* PdTiSi2 (Pmc21, no. 26): PET-MAD-S 1.6 (machine-learned potential) shear modulus (Hill average) 36.67 GPa, Young's modulus (Hill average) 101.2 GPa
* AlGa2PAs2 (P3m1, no. 156): PBEsol shear modulus (Hill average) 44.48 GPa, Young's modulus (Hill average) 111.5 GPa, elastic constant C11 143.6 GPa, elastic constant C12 46.42 GPa, elastic constant C13 36.88 GPa